{"formula": "clean, flat (101) facet of CuAl2-structured Zr2Si with Zr termination", "case": "terminated with the top layer 0.38 Å above the next ((Si)) layer, (1×1) surface cell", "xc": "DFT-r2SCAN", "remark": "not checked against measurements", "fraction of electron reflection that is interband": 0.31}
{"formula": "P63/mmc Al3Ir(11-20) with a flat, clean surface", "case": "primitive surface cell", "xc": "DFT-r2SCAN", "remark": "not checked against measurements", "fraction of electron reflection that is interband": 0.07}
{"formula": "Al-terminated L12 Al3Sc(110) with a flat, clean surface", "case": "single primitive cell in the surface plane, no lateral supercell", "xc": "DFT-r2SCAN", "remark": "not checked against measurements", "fraction of electron reflection that is interband": 0.12}
{"formula": "hcp Ru(0001) with an ordered adlayer of one O atom per primitive surface cell", "case": "single primitive cell in the surface plane, no lateral supercell", "xc": "DFT-r2SCAN", "remark": "not checked against measurements; the layer's order was imposed; the layer has no moiré or disorder to scatter from", "fraction of electron reflection that is interband": 0.07}